Compound & Symmetry & Case & Functional & Remark & Result \\
\hline
Pbcn-phase Hf$_{0.5}$Zr$_{0.5}$O$_{2}$ with Ti substituting 6.25% of the cations & - & epitaxially strained to the (001) plane of the polar phase at -2% biaxial strain, in its own lowest-energy orientation, single Hf$_{15}$Zr$_{15}$Ti$_{2}$O$_{64}$ SQS & HSE06 on r2SCAN+rVV10 geometries & not checked against measurements & energy above the polar Pca2_1 film -41.6 meV per formula unit \\
gas-phase dissociation GaH2(OEt)⁺ → GaH2 + OEt⁺ (rearranged) & - & - & ωB97M-V//ωB97X-D3(BJ) & not checked against measurements & dissociation energy D_0 1.05 eV \\
atomic I adsorbed on Si/Ti-terminated C54-TiSi2(131) (axes a < b < c) & - & - & rev-vdW-DF2 & this method missed its lab check & ΔE$_{ads}$ (negative for stable adsorption) -3.20 eV; ΔE$_{f}$ [HI(g)/H$_{2}$(g) reference] -2.07 eV \\
isolated neutral N–Rh atom pair & - & unrestricted formalism, lowest electronic state obtained & scalar-relativistic MP2 & unlike r2SCAN's & net number of unpaired electrons at 0.6 Å 0.00; net number of unpaired electrons at 1.4 Å 0.00; net number of unpaired electrons at 1.5 Å 0.00 \\
water-solvated [Zn(CH$_{2}$N$_{5}$)(OH)(H$_{2}$O)$_{2}$] complex & - & tetrahedral, singlet, ligand bound by 1 ring N; ligand, in any protonation state: 5-aminotetrazolate & ωB97M-V/SMD//B3LYP-D4 with 12 explicit outer waters & - & summed IAO partial charge of the outer waters -0.10 e \\
Al$_{2}$Zn$_{2}$La & I4/mmm & r²SCAN geometry & HSE06 & - & product of bulk resistivity and electron mean free path for current along a, with constant mean free path 15.7 ×10⁻¹⁶ Ω m²; ρ₀λ product along c (constant mean free path approximation) 22.6 ×10⁻¹⁶ Ω m²; ρλ product (constant mean free path, from the direction-averaged conductivity) 17.5 ×10⁻¹⁶ Ω m² \\
layered hexagonal phase of AlN with an antimony cation fraction of 16.7%, constrained to stay flat & - & fully relaxed Al$_{40}$Sb$_{8}$N$_{48}$ supercell, one special quasi-random structure & LDA & not checked against measurements & cell length a 3.409 Å; c-axis lattice parameter 4.229 Å \\
amorphous Na2Si2O5 & - & reaction Si-O + H2O → Si-OH + H-O of one molecule with one Si-O bond, at one 1.56 Å bond picked as typical, with the attacked Si bonded to 4 O, and the leaving O to 1 Si and 3 Na at angles of 112°, 113° and 144° to the bond & r2SCAN on r2SCAN+rVV10 geometries & the same calculation in r2SCAN+rVV10 missed its lab check on reaction energies; a learned potential made the glass; other bonds change too; the search is unsure in glasses with a metal; the attacked bond doesn't fully break; includes a lasting rearrangement of the glass & net reaction energy E$_{rxn}$ (reference: molecule in vacuum and empty glass matrix, negative values favorable) 0.25 eV \\
F-covered amorphous Al$_{2}$O$_{3}$ (7.2 F atoms/nm²) & - & reaction Al* + 3 F* + TMEDA(g) → Al vacancy + AlF3(TMEDA)(g) (TMEDA = tetramethylethylenediamine) at a top Al atom (originally bonded to 2 O and 2 F), 1.11 nm² surface cell & HSE06-D3(BJ)//r2SCAN+rVV10 & not checked against measurements; one patch of a glass that a learned potential made; the surface is metastable, as it has a lower form & ΔE$_{overall}$ per atom removed 1.10 eV \\
pyridine adsorbed on bare α-MoO3(010) & - & coverage 0.77 per nm², intact & r2SCAN+rVV10 & - & Bader charge on the adsorbate (net, positive for electron loss) 0.04 e; vacuum-level change caused by the adsorbate -0.70 eV \\
organosilicate glass (SiCOH) with one methyl group to three Si (modelled as Si30C10O55H30) & - & reaction Si-CH3 + H2 → Si-H + CH4 of one molecule with one Si-CH3 bond, at one 1.83 Å bond picked as typical, with the attacked Si bonded to 3 O and 1 C, and the leaving C to 3 H and 1 Si at angles of 109°, 111° and 113° to the bond, at the transition state & r2SCAN+rVV10 & the glass is a bond-switching model; other bonds change too & Bader effective charge of the Si being attacked 3.18 e; q$_{Bader}$(leaving C) -0.52 e; net atomic charge of the molecule's attacking H from Bader analysis -0.55 e; Bader charge on the transferred H atom 0.14 e \\
isolated neutral Si–Rb atom pair & - & lowest electronic state found, classical scattering, repulsive part of the potential, vs. center-of-mass energy & scalar-relativistic PBE0 & not checked against measurements & momentum transfer cross-section σ$_{mt}$ at a collision energy of 100 eV 3.99 Å²; momentum transfer cross-section σ$_{mt}$ at a collision energy of 300 eV 2.22 Å²; momentum transfer cross-section σ$_{mt}$ at a collision energy of 1000 eV 1.05 Å²; momentum transfer cross-section σ$_{mt}$ at a collision energy of 3000 eV 0.489 Å² \\